Within r2SCAN, VCoP (space group P-62m) is found to have a shear modulus of 142 GPa and a Young's modulus of 352 GPa.

Ta₃₁Sb₅Se₄ (space group P4) was studied in r2SCAN (remark: the magnetic order is undecided), where its magnetic moment equals 0.01 μB per atom.